DFT results

Calculations on a neutral C interstitial defect ($\mathrm{C_{i}}$) in Al$_3$Zr$_2$Hf$_2$ (space group Cmmm) (28-site supercell) with PBEsol yield a density of states within about 0.4 eV of the Fermi level of 0.607 states/eV per atom.

With r2SCAN, we obtain for a vanadium dopant on a Ta site in Pd$_9$Ta$_2$Te (space group P4/mmm) (sublattice concentration 1/4) a density of states within about 0.4 eV of the Fermi level of 0.417 states/eV per atom, a spin polarisation near the Fermi level of 20.88 %, a net spin moment of the cell of 1.993 μB and a largest spin moment on one atom of 1.903 μB.